First-principles data

| Crystal | Space group | Functional | Result |
|---|---|---|---|
| cubic Laves phase Zn2Hf | - | DFT-r2SCAN | slope of ω(P) for the highest-energy phonon 4.1 cm-1/GPa; Grüneisen parameter of the highest-frequency mode 1.79; minimum mode Grüneisen parameter for frequencies at or above 50 cm-1 1.7; B 122 GPa |
| SrSi6N8 | Imm2 | DFT-r2SCAN | ε(0) 12.8 |